Formula, Space group, Theory, Result
tetragonal Zr2Y2O5S2, I4/mmm, r²SCAN, band gap pressure coefficient 2.2 meV/GPa; calculated change in band gap per unit volumetric strain -0.31 eV; calculated rate of change of the minimum vertical gap with the natural logarithm of volume -0.31 eV; modulus of hydrostatic compression 138 GPa
rhombohedral rhenium hexachloride (ReCl6), R-3, r2SCAN+rVV10, Re-5d N(E_F) per eV per Re atom 1.69; Cl-3p N(E_F) per eV per Cl atom 0.29
cubic SnZnRhNi, F-43m, r²SCAN, electronic density of states at the Fermi level N(E_F) 0.60 per eV per atom
triclinic VPb2NaF8, P-1, HSE06, calculated direct band gap 3.71 eV; calculated electronic band gap E_g with SOC included 3.64 eV
trigonal lead perrhenate (PbRe2O8), P31m, r²SCAN, "calculated direct gap E_g,dir with spin-orbit coupling included 3.89 eV"
C4H14N2O10Te2V2, P21/c, r2SCAN+U+rVV10, magnetic moment 0.00 μ_B/atom
orthorhombic Al4RuSr, Pmma, r²SCAN, electronic density of states at the Fermi level N(E_F) 0.47 per eV per atom
triclinic N2H7Zn4P3O12, P-1, r²SCAN, elastic constant C44 20.7 GPa; elastic constant C55 23.1 GPa; elastic constant C66 14.5 GPa; elastic constant C14 2.6 GPa; elastic constant C15 -0.1 GPa; elastic constant C16 2.3 GPa
rhombohedral K2CoO6H6, R-3, r2SCAN+U shifted to the HSE06 gap, static refractive index n(0) 1.81; ε_inf 3.29; optical constant n at 589 nm 1.88; birefringence in the long-wavelength limit 0.035; birefringence (λ = 589 nm) 0.045; Abbe value 16
orthorhombic cesium chlorochromate (CsCrO3Cl), Pnma, r²SCAN, average Bader volume of Cs 35.2 Å³; average Bader volume of Cr 7.6 Å³; average Bader volume of Cl 31.3 Å³; average Bader volume of O 18.4 Å³
Y2Pt4AuSi3, P-4m2, r²SCAN, E_f -1.00 eV/atom
tetragonal Ga7AgMg2, P-4m2, r²SCAN, E_f -0.02 eV/atom